First-principles data

We ran G0W0 from r2SCAN, before the exciton on ordered Hf4.5Zr2.5GeO16 (P-42m, No. 111) and found that its computed band gap by G0W0, before the exciton is 6.42 eV.
When Mg3(PO4)2·8H2O (C2/c, No. 15) is calculated with G0W0 from r2SCAN, before the exciton, the computed band gap by G0W0, before the exciton is 8.80 eV.
When BFMgO2 (Cmc21, No. 36) is calculated with G0W0 from r2SCAN, before the exciton, the computed band gap by G0W0, before the exciton is 8.68 eV.
When C18H16N4S2 (P21/c) is calculated with G0W0 from r2SCAN, before the exciton, the computed band gap by G0W0, before the exciton is 1.95 eV.
We ran G0W0 from r2SCAN, before the exciton on Br9Cs3Sb2 (P-3m1, No. 164) and found that its computed band gap by G0W0, before the exciton is 3.14 eV.
When AlFNaO4V (C2/c, No. 15) is calculated with G0W0 from r2SCAN, before the exciton, the computed band gap by G0W0, before the exciton is 5.97 eV.
We ran G0W0 from r2SCAN, before the exciton on FMoO4Sc (C2/c, No. 15) and found that its computed band gap by G0W0, before the exciton is 6.65 eV.
We ran G0W0 from r2SCAN, before the exciton on GeNaS4Sc (C2/m, No. 12) and found that its computed band gap by G0W0, before the exciton is 3.55 eV.
When MgB4O7 (P6122) is calculated with G0W0 from r2SCAN, before the exciton, the computed band gap by G0W0, before the exciton is 10.75 eV.
When fergusonite NbO4Y (C2/c, No. 15) is calculated with G0W0 from r2SCAN, before the exciton, the computed band gap by G0W0, before the exciton is 5.76 eV.